Calculated properties

formula, symmetry, theory, calculated electronic band gap [eV], observed
sodium metaniobate (NaNbO3), R3c, HSE06, 4.30, "NaNbO3 (perovskite, Pbcm): band gap = 3.3 eV"
B16TeSe15, Cm, HSE06, 2.66, -
W4Mo3, I4/mmm, r2SCAN, 0.00, -
rock-salt strontium monoxide, Fm-3m, r2SCAN, 3.80, band gap = 5.8 eV